Within DFT (r2SCAN), IrB(10-11) in P63/mmc, #194 is found to have a WF of 5.3 eV.
Pd2Ir5P3(010) in Cmcm, #63 was studied in DFT (r2SCAN), where its WF equals 4.8 eV.